First-principles data

Q: What does r²SCAN give for P(S) in tetragonal CoAl2S4 (I4_1/amd, no. 141) (1 in every 16 substituted) (remark: not the ground state)?
A: The cell length a is 7.034 angstrom, the lattice parameter c is 10.01 angstrom, the ⟨d⟩ from the doped site to its 4 NNs is 2.398 angstrom and the relative change in volume per atom is -0.029 %.

Q: What does r²SCAN give for the (11-20) trigonal InAl2NAs2 surface (P3m1, no. 156) (film thickness 5.8 Å)?
A: The average nearest-neighbor distance ⟨dNN⟩ is 2.171 angstrom, the z_max − z_min of the slab's atomic positions is 4.566 angstrom and the min. internuclear distance is 1.784 angstrom.

Q: What does r²SCAN give for Cd(In) (site 1 of 5) in tetragonal Ca3In12Sn (P4/mmm, no. 123) (1 in every 24 substituted)?
A: The cell length a is 4.665 angstrom, the lattice parameter c is 19.08 angstrom, the ⟨d⟩ from the doped site to its 12 NNs is 3.289 angstrom and the relative change in volume per atom is -0.387 %.

Q: What does r²SCAN give for N(O) (site 1 of 4) in trigonal ordered CuGa0.75Al0.25O2 (P-3m1, no. 164) (with 12.5% nitrogen)?
A: The theoretical width of the largest electronic gap close to EF is 0.275 eV and the theoretical E_LUMO − E_HOMO is 0.000 eV.

Q: What does r²SCAN+rVV10 give for the (110) cubic PdAuIn2 surface (Fm-3m, no. 225) (film thickness 4.7 Å) (remark: doubtful)?
A: The near-Fermi-level density of states (DOS, window half-width ≈ 0.2 eV) is 0.333 states/eV per atom.

Q: What does TASK give for trigonal Cs2Sb2Al2O7 (P-3m1, no. 164)?
A: The theoretical width of the largest electronic gap close to EF is 5.010 eV and the theoretical E_LUMO − E_HOMO is 5.010 eV.

Q: What does HSE06 give for the (010) surface of In2PSb (Cm) (8.8 Å film)?
A: The valence band maximum below the vacuum level is 5.24 eV.

Q: What does HSE06 give for the (100) orthorhombic ordered Cd0.8Hg0.2Se0.2Te0.8 surface (Imm2, no. 44) (film thickness 6.8 Å)?
A: The theoretical Eg is 2.04 eV.

Task: estimate the GGA-PBEsol result for tetragonal MgAu5Cu4 (P4/mmm, no. 123).
Answer: V/N 14.8 Å^3/atom

Q: What does rMGGAC give for Ir(Hf)^{×} (14-fold site) in trigonal Hf6IrSb2 (P31m, no. 157) (27-site supercell)?
A: The near-Fermi-level density of states (DOS, window half-width ≈ 0.4 eV) is 0.582 states/eV per atom.

Q: What does PET-OMAD-S (machine-learned potential) give for KHgS (C2/m) (remark: without LO-TO splitting)?
A: The highest optical phonon frequency at Γ is 211 cm⁻¹.

Task: estimate the WC result for the (11-20) surface of SrIn2P2 (R-3m) (4.1 Å film) (remark: doubtful: it includes the strain energy of another functional's geometry).
Answer: surface energy 0.67 J/m2